{"formula": "C2CrN2Ti3", "sg": "P4mm", "case": "B-for-C substitution (next to 1 Cr and 5 Ti), 1/8 substitution", "xc": "DFT-PBEsol", "density of states N(E) averaged over approximately E_F ± 0.4 eV [states/eV per atom]": 0.322, "cell spin magnetic moment [μB]": 0.098, "highest spin magnetic moment among all atomic sites [μB]": 1.917}
{"formula": "Ba3CaGa3 intermetallic", "sg": "P63/mmc", "xc": "DFT-PBEsol", "density of states N(E) averaged over approximately E_F ± 0.4 eV [states/eV per atom]": 0.606}
{"formula": "HfTaFe4 intermetallic", "sg": "P-3m1", "xc": "DFT-r2SCAN", "density of states N(E) averaged over approximately E_F ± 0.4 eV [states/eV per atom]": 0.689, "spin polarization around the Fermi energy [%]": 17.63, "highest spin magnetic moment among all atomic sites [μB]": 2.578}
{"formula": "W5Mo2 intermetallic", "sg": "R-3m", "case": "neutral W-site vacancy (next to 4 Mo and 4 W), simulation box of 28 atoms", "xc": "DFT-HSE06", "density of states N(E) averaged over approximately E_F ± 0.4 eV [states/eV per atom]": 0.396}
{"formula": "Ag2Cu3Al2", "sg": "P3m1", "case": "Pd substituting for Ag (next to 9 Ag and 3 Al), 6.25% Pd", "xc": "SCAN+rVV10", "remark": "doubtful: differences from other cells or methods may come from unequal k-meshes, smearings or other settings", "density of states N(E) averaged over approximately E_F ± 0.4 eV [states/eV per atom]": 0.249}
{"formula": "Mg8Bi intermetallic", "sg": "I4/mmm", "xc": "SG4", "density of states N(E) averaged over approximately E_F ± 0.4 eV [states/eV per atom]": 0.405}
{"formula": "rubidium copper trifluoride (RbCuF3)", "sg": "P4/mbm", "case": "neutral F-site vacancy (6-fold site), simulation box of 30 atoms", "xc": "DFT-r2SCAN", "density of states N(E) averaged over approximately E_F ± 0.4 eV [states/eV per atom]": 0.318}
{"formula": "MgSc2Au intermetallic", "sg": "P4/mmm", "case": "Mn-for-Mg substitution, 1/8 substitution", "xc": "r2SCAN+rVV10", "density of states N(E) averaged over approximately E_F ± 0.4 eV [states/eV per atom]": 0.564}
{"formula": "Ba2Ir2SnSi", "sg": "P4mm", "xc": "DFT-r2SCAN", "density of states N(E) averaged over approximately E_F ± 0.4 eV [states/eV per atom]": 0.548}
{"formula": "CN4NbTi4", "sg": "I4/mmm", "case": "neutral Ti-on-Nb antisite, simulation box of 50 atoms", "xc": "HSEsol", "density of states N(E) averaged over approximately E_F ± 0.4 eV [states/eV per atom]": 0.333}
{"formula": "HfS2SnTe2", "sg": "P-3m1", "case": "neutral Sn-on-Te antisite, simulation box of 24 atoms", "xc": "OFR2", "density of states N(E) averaged over approximately E_F ± 0.4 eV [states/eV per atom]": 0.468}
{"formula": "Hf2In2Ir2PdTiZn", "sg": "Amm2", "xc": "DFT-PBEsol", "density of states N(E) averaged over approximately E_F ± 0.4 eV [states/eV per atom]": 0.515, "mixing enthalpy with respect to Amm2 Ti3Ir2PdZnIn2 and Amm2 Hf3Ir2PdZnIn2 [meV per atom]": 7.590}